- In3Ga2ScN6 in C2/m, uniaxial ε_[001] = +3%, ε⊥ = 0: PBEsol calculated direct band gap 1.192 eV
- HfTe2 in P-3m1, -1.2% uniaxial strain along [0001]: PBE+D3(BJ) volume per atom 28 Å³ per atom
- W2MoSi6 in C222: PET-OMAD-S (machine-learned potential) volume per atom 13 Å³ per atom
- alpha-MoB2: r²SCAN calculated band gap 0.0 eV [experiment: band gap = 0 eV (hexagonal, metallic, no gap)]